First-principles data

compound & system & theory & remark & result \\
\hline
(OH + H)/Si(100)-(2×1) with one pair on every dimer and all pairs oriented alike along the row & band of the bend of OH bonded to Si (one mode per cell) at the reacting site after the step O-H* + MoO2Cl2 → O-MoO2Cl* + HCl, computational cell 1.2 nm² in area & DFT (PBEsol) & not checked against measurements; the product may have lower forms; rough, from few k-points & infrared intensity per cell, sum of the two in-plane polarizations 850 km/mol \\
amorphous SiO$_2$ with a surface OH density of 4.1 nm⁻² & band of the rock of CH2 bonded to C and Si (mixed with the rock of CH3 bonded to C; one mode per cell) at the reacting site after the step O-H* + Si(nPr)Cl3 → O-Si(nPr)Cl2* + HCl, computational cell 1.5 nm² in area & r²SCAN+rVV10 & not checked against measurements; one small patch, and a learned potential made the glass; the product may have lower forms & IR intensity per cell from the dynamic dipole normal to the surface 0.1 km/mol \\